Simulation summary

formula & space group & method & calculated band gap E_g [eV] \\
\hline
Bi2Ca4O & Pnma & hybrid DFT (HSE06) & 1.1 \\